Task: estimate the PBE0-D3(BJ)//ωB97X-D3(BJ) result for gaseous TiCl2(NH3) (name: amminedichlorotitanium) (remark: not checked against measurements).
Answer: IE_v 7.13 eV, adiabatic ionisation potential (AIP) 6.79 eV and vertical electron affinity 0.39 eV

Q: What does CCSD(T)//ωB97X-D3(BJ) give for gaseous SFBr (name: bromofluorosulfur) (remark: not checked against measurements)?
A: The IE_v is 9.65 eV, the vertical electron affinity is 0.23 eV, the adiabatic electron affinity (AEA) is 1.89 eV and the negative-ion vertical detachment energy is 3.60 eV.

Q: What does B2GP-PLYP-D3(BJ)//ωB97X-D3(BJ) give for gaseous Sb(SiH3)2 (name: bis(silyl)antimony) (remark: not checked against measurements)?
A: The IE_v is 8.19 eV, the adiabatic ionisation potential (AIP) is 7.95 eV, the vertical electron affinity is 1.83 eV, the adiabatic electron affinity (AEA) is 1.99 eV and the negative-ion vertical detachment energy is 2.15 eV.

Q: What does B2GP-PLYP-D3(BJ)//ωB97X-D3(BJ) give for gaseous SnF2(OH) (name: difluoro(hydroxo)tin) (remark: not checked against measurements)?
A: The IE_v is 10.38 eV, the adiabatic ionisation potential (AIP) is 9.39 eV, the vertical electron affinity is 3.06 eV, the adiabatic electron affinity (AEA) is 3.78 eV and the negative-ion vertical detachment energy is 4.33 eV.

Task: estimate the PBE0-D3(BJ)//ωB97X-D3(BJ) result for gaseous PtF5 (name: platinum pentafluoride) (remark: not checked against measurements).
Answer: IE_v 13.04 eV, adiabatic ionisation potential (AIP) 12.89 eV, vertical electron affinity 5.27 eV, adiabatic electron affinity (AEA) 5.53 eV and negative-ion vertical detachment energy 5.84 eV

Q: What does r2SCAN-D4//ωB97X-D3(BJ) give for gaseous InHF (name: fluorohydridoindium) (remark: not checked against measurements)?
A: The IE_v is 8.85 eV, the adiabatic ionisation potential (AIP) is 7.80 eV, the vertical electron affinity is 1.50 eV, the adiabatic electron affinity (AEA) is 1.87 eV and the negative-ion vertical detachment energy is 2.06 eV.

Q: What does B2GP-PLYP-D3(BJ)//ωB97X-D3(BJ) give for gaseous SiH3(CH2SiMe3) (name: (trimethylsilylmethyl)silane) (remark: not checked against measurements)?
A: The IE_v is 10.14 eV and the adiabatic ionisation potential (AIP) is 9.19 eV.

Task: estimate the B2GP-PLYP-D3(BJ)//ωB97X-D3(BJ) result for gaseous MoCl2(OMe) (name: dichloro(methoxo)molybdenum) (remark: not checked against measurements).
Answer: IE_v 8.53 eV, adiabatic ionisation potential (AIP) 7.83 eV, vertical electron affinity 1.06 eV, adiabatic electron affinity (AEA) 1.60 eV and negative-ion vertical detachment energy 2.57 eV